Formula & Symmetry & Functional & Result \\
\hline
cesium sodium zinc phosphide CsNaZn₂P₂ & P3̄m1 & DFT-HSE06 & calculated minimum direct band gap 1.57 eV; calculated band gap with SOC 1.32 eV \\
intermetallic MnRhGa₂ & P4/mmm & DFT-r2SCAN & electronic density of states at the Fermi level N(EF) 0.37 per eV per atom \\